Simulation summary

## SnMgSe2 [Pmc21], on the lattice of PbMgSe2
HSE06 results
mean distance to the nearest neighbour: 2.593 Å
mean distance from the Sn site to its 3 nearest neighbours: 2.755 Å